[RPBE on r2SCAN geometries] Re substituted at the Pd position in non-crystalline Pd80Si20, averaged over sites (remark: not checked against measurements; a learned potential made the glass; only 1 site gave a value; sites were chosen for an easy hop of the host's atom): hopping barrier to a neighbouring vacant Pd site = 0.50 eV
[PBEsol on r2SCAN geometries] B substituted at the Pd position in non-crystalline Pd80Si20, averaged over sites (remark: not checked against measurements; a learned potential made the glass; only 2 sites gave a value; sites were chosen for an easy hop of the host's atom): hopping barrier to a neighbouring vacant Pd site = 0.89 eV